Calculated properties

## Fe3Co2Pd5 in C2/m, +1.6% biaxial strain in the (100) plane
DFT-LDA results
net magnetic moment μ: 1.45 Bohr magnetons per atom

## Li2GeMn3O8 in Cmc21
PBE+U results
net magnetic moment μ: 0.00 Bohr magnetons per atom

## WCrO6 in P4/mmm, -3% biaxial strain in the (001) plane, other dimensions held
GGA-PBE results
net magnetic moment μ: 0.02 Bohr magnetons per atom

## Fe2CoNi in I-4m2, -1.2% uniaxial strain along [110]
GGA-PBEsol results
net magnetic moment μ: 1.80 Bohr magnetons per atom

## GdNi5 in P6/mmm, +3% uniaxial strain along [11-20], other dimensions held
GGA-PBEsol results
net magnetic moment μ: 1.38 Bohr magnetons per atom
experiment: unstrained GdNi5 (CaCu5 type, P6/mmm): saturation moment per atom 1.02 μB (1.4 K)

## Fe4Co in Fmmm, +2% biaxial strain in the (001) plane, other dimensions held
GGA-PBEsol results
net magnetic moment μ: 2.34 Bohr magnetons per atom

## FeWN2 in P-6m2, +1.5% shear strain between [11-20] and [0001]
GGA-PBEsol results
net magnetic moment μ: 0.00 Bohr magnetons per atom

## In2MnFeO6 in R3
revPBE results
remark: not the ground state
net magnetic moment μ: 0.72 Bohr magnetons per atom